Simulation summary

| crystal | space group | system | theory | remark | result |
|---|---|---|---|---|---|
| half-Heusler LiCdAs | F-43m | - | DFT (r2SCAN) | - | cv at 298 K 0.360 J/(g K) |
| Cu2GeO3 | Cc | holes | r2SCAN with spin–orbit coupling | The undoped crystal's own electrons and holes change the coefficient by 10 μV/K or more up to 10¹⁸ per cm³ at 300 K, up to 10²⁰ at 600 K and up to 10²¹ at 900 K, and the second set's often at heavier doping and lower temperature too. Those values, of which some even have their sign reversed, hang on the gap, and on giving electrons and holes the same relaxation time. r2SCAN usually makes a gap too narrow. HSE06 gives these bands a gap of 1.53 eV | peak τ-scaled power factor σS²/τ at room temperature 9.9 ×10¹⁰ W/(m K² s); peak τ-scaled power factor σS²/τ at 600 K 15 ×10¹⁰ W/(m K² s); peak τ-scaled power factor σS²/τ at 900 K 12 ×10¹⁰ W/(m K² s) |
| orthorhombic ZrSrO3 | Pnma | Sr 3d5/2 core level | hybrid DFT (HSE06) | - | binding energy below the valence band edge 129.34 eV |
| alpha-CdSO4 | - | - | DFT (r2SCAN) | - | electronic contribution to the dielectric constant 2.96; ionic dielectric constant 5.45; optical index n 1.72; Δn 0.014; sub-bandgap reflectance 0.070; high-frequency polarizability α∞ 6.93 Å³ per formula unit |
| ScBiTe3 | R3m | - | r2SCAN+rVV10 | - | nearest-neighbour Sc–Te distance 2.87 Å; nearest-neighbour Bi–Te distance 3.01 Å |
| MoTaN | P4/nmm | temp. 600 K | DFT (r2SCAN) | - | median phonon MFP for thermal transport 38 nm; median phonon group velocity (heat-carrying modes) 2.7 km s⁻¹; median lifetime of heat-carrying phonons 14 ps |
| SrPtSbO6 | P312 | at 600 K | DFT (r2SCAN) | - | phonon frequency at which cumulative κ_lat reaches 50% of the total 61 cm⁻¹; phonon frequency at which cumulative κ_lat reaches 90% of the total 151 cm⁻¹ |
| Ca4Ir7Sb6 | Im-3m | - | PBEsol with spin–orbit coupling | - | median phonon energy weighted by contribution to the resistivity at 77 K 12 meV |
| SrMg3P4O14 | P2_1/c | - | DFT (r2SCAN) | - | Sr root mean square displacement (1D RMSD) at 298 K 0.089 Å; Mg root mean square displacement (1D RMSD) at 298 K 0.077 Å; P root mean square displacement (1D RMSD) at 298 K 0.065 Å; O root mean square displacement (1D RMSD) at 298 K 0.085 Å |
| apatite-type Sr5As3O12Cl | - | - | DFT (r2SCAN) | - | average vibrational frequency of the strontium atoms 131 cm⁻¹; average vibrational frequency of the arsenic atoms 331 cm⁻¹; average vibrational frequency of the oxygen atoms 431 cm⁻¹; average vibrational frequency of the chlorine atoms 146 cm⁻¹ |
| RbBe2B2O4(BO3) | Pmn21 | - | DFT (r2SCAN) | - | most intense Raman peak 389 cm⁻¹; Raman peak area percent (strongest line) 8; scattering efficiency of the strongest Raman line 3.7 ×10⁻⁹ per cm per sr; Raman scattering efficiency integrated over the whole spectrum 45 ×10⁻⁹ per cm per sr; average high-frequency dielectric constant ε∞ 2.42 |
| Ca5As4P4 | C2/m | temp. 600 K | DFT (r2SCAN) | - | median phonon MFP for thermal transport 7.5 nm; median phonon group velocity (heat-carrying modes) 2.7 km s⁻¹; median lifetime of heat-carrying phonons 3.0 ps |
| ordered Zr0.75Ti0.25O2 | I-42m | holes | HSE06 with spin–orbit coupling | - | Seebeck coefficient S at T = 900 K and doping concentration 1e+18 cm⁻³ 848 uV/K; Seebeck coefficient S at T = 900 K and doping concentration 1e+19 cm⁻³ 649 uV/K; Seebeck coefficient S at T = 900 K and doping concentration 1e+20 cm⁻³ 451 uV/K; Seebeck coefficient S at T = 900 K and doping concentration 1e+21 cm⁻³ 256 uV/K |
| C10H8MnN6O4S2 | P-1 | - | r2SCAN+rVV10 | - | cv at 298 K 0.909 J/(g K) |
| Ir2HgS4 | Fd-3m | temp. 300 K | DFT (r2SCAN) | - | phonon frequency at which cumulative κ_lat reaches 50% of the total 39 cm⁻¹; phonon frequency at which cumulative κ_lat reaches 90% of the total 156 cm⁻¹ |
| GaGeAsS | P3m1 | at 300 K | r2SCAN+rVV10 | - | median speed of the phonons responsible for heat conduction along the easiest heat-flow direction 2.0 km s⁻¹; τ_median of heat carriers along the axis of largest κ 30 ps |